Formula & Symmetry & Case & Method & Mean outward shift of the defect site's first shell of neighbours [Å] & Largest shift of a host atom [Å] \\
\hline
B$_{5}$N$_{3}$As$_{2}$ & R3m, No. 160 & neutral nitrogen vacancy (V$_{\mathrm{N}}$) (site 3 of 3), 40-atom cell & GGA-PBEsol & -1.550 & 1.550 \\
NbWS$_{3}$Se & P3m1, No. 156 & neutral selenium on the sulfur site (Se$_{\mathrm{S}}$) (site 1 of 3), 24-atom cell & PBE+D3(BJ) & 0.025 & 0.025 \\
TaC & I4/mmm & neutral Ta vacancy, under -1.6% of biaxial strain in the (001) plane, 32-atom cell & GGA-PBE & 0.005 & 0.067 \\
MnFe$_{2}$Al & R$\bar{3}$m, No. 166 & neutral iron vacancy (V$_{\mathrm{Fe}}$), 32-atom cell & LDA & -0.086 & 0.148 \\
Ge$_{5}$Si & Cm, No. 8 & neutral germanium on the silicon site (Ge$_{\mathrm{Si}}$), under +1.5% of biaxial strain in the (11-20) plane ({110} on the underlying cubic axes), 24-atom cell & GGA-PBE & 0.038 & 0.045 \\
CaCdO$_{2}$ & P4/mmm, No. 123 & neutral cadmium on the calcium site (Cd$_{\mathrm{Ca}}$), 32-atom cell & GGA-PBEsol & 0.005 & 0.023 \\
ZrTi$_{3}$O$_{8}$ & Cm, No. 8 & neutral zirconium on the titanium site (Zr$_{\mathrm{Ti}}$) (site 2 of 3), 36-atom cell & GGA-PBEsol & 0.095 & 0.135 \\
NiTe$_{2}$ & Pa$\bar{3}$, No. 205 & neutral nickel vacancy (V$_{\mathrm{Ni}}$), 24-atom cell & GGA-PBEsol & 0.009 & 0.048 \\
Na$_{6}$Cl$_{5}$I & Cmmm, No. 65 & neutral sodium vacancy (V$_{\mathrm{Na}}$) (site 1 of 4), 24-atom cell & GGA-PBEsol & -0.039 & 0.459 \\
WCrTe4 & P-6m2 & neutral W-on-Te antisite (next to 3 Cr), 24-atom cell & rev-vdW-DF2 & 0.072 & 0.144 \\
C15 MgZn$_{2}$ & - & neutral magnesium vacancy (V$_{\mathrm{Mg}}$), 24-atom cell & GGA-PBE & -0.027 & 0.140 \\
Al$_{3}$GaN$_{4}$ & Pm$\bar{3}$m, No. 221 & neutral aluminum vacancy (V$_{\mathrm{Al}}$), 32-atom cell & GGA-PBEsol & 0.116 & 0.124 \\